First-principles data

- Ac1 Cl6 La1 (space group No. 174): HSE06 with spin-orbit coupling difference between the direct and fundamental band gaps (HSE06+SOC) 0.00 eV, SOC-induced band gap narrowing (HSE06) 0.07 eV
- TlAgS (space group Pnma): HSE06 with spin-orbit coupling difference between the direct and fundamental band gaps (HSE06+SOC) 0.00 eV, SOC-induced band gap narrowing (HSE06) 0.11 eV
- Bi1 Ca1 Cs1 (space group No. 129): HSE06 with spin-orbit coupling difference between the direct and fundamental band gaps (HSE06+SOC) 0.11 eV, SOC-induced band gap narrowing (HSE06) 0.41 eV
- OsSbTe (space group P21/c): HSE06 with spin-orbit coupling difference between the direct and fundamental band gaps (HSE06+SOC) 0.29 eV, SOC-induced band gap narrowing (HSE06) 0.09 eV
- SrS2 (space group I4/mcm): HSE06 with spin-orbit coupling difference between the direct and fundamental band gaps (HSE06+SOC) 0.69 eV, SOC-induced band gap narrowing (HSE06) 0.00 eV
- Hf1 Lu1 Nb1 O6 (space group No. 7): HSE06 with spin-orbit coupling difference between the direct and fundamental band gaps (HSE06+SOC) 0.09 eV, SOC-induced band gap narrowing (HSE06) 0.01 eV
- Ir1 P1 Se1 (space group No. 198): HSE06 with spin-orbit coupling difference between the direct and fundamental band gaps (HSE06+SOC) 0.47 eV, SOC-induced band gap narrowing (HSE06) 0.04 eV
- Li2 Mg1 S4 Sn1 (space group No. 14): HSE06 with spin-orbit coupling difference between the direct and fundamental band gaps (HSE06+SOC) 0.00 eV, SOC-induced band gap narrowing (HSE06) 0.00 eV
- Br6 Ca2 In1 Rb1 (space group No. 38): HSE06 with spin-orbit coupling difference between the direct and fundamental band gaps (HSE06+SOC) 0.17 eV, SOC-induced band gap narrowing (HSE06) 0.04 eV
- Cu1 K2 Sb2 Y1 (space group No. 115): HSE06 with spin-orbit coupling difference between the direct and fundamental band gaps (HSE06+SOC) 0.00 eV, SOC-induced band gap narrowing (HSE06) 0.05 eV